Computed values

LaNa3Br6 (R3, No. 146) was studied in r²SCAN+rVV10 (remark: without LO-TO splitting), where its top optical phonon equals 179 cm-1. Within r2SCAN meta-GGA, SrB4O7 (C2, No. 5) (remark: without LO-TO splitting) is found to have a top optical phonon of 1226 cm-1. Within PBEsol+U, CrKCl3 (C2/c, No. 15) (remark: without LO-TO splitting) is found to have a top optical phonon of 309 cm-1. Within PBEsol+U, MoLiRb2Cl6 (R3, No. 146) (remark: without LO-TO splitting) is found to have a top optical phonon of 375 cm-1. KY(SO4)2 (C2) was studied in r2SCAN meta-GGA (remark: without LO-TO splitting), where its top optical phonon equals 1301 cm-1. Nb2SrO6 (P6_3/mcm, No. 193) was studied in r2SCAN meta-GGA (remark: without LO-TO splitting), where its top optical phonon equals 743 cm-1. Within r2SCAN meta-GGA, RbLuO2 (R-3m) (remark: without LO-TO splitting) is found to have a top optical phonon of 494 cm-1. Within PBE+U, CsNiO2 (C2/m) (remark: without LO-TO splitting) is found to have a top optical phonon of 655 cm-1.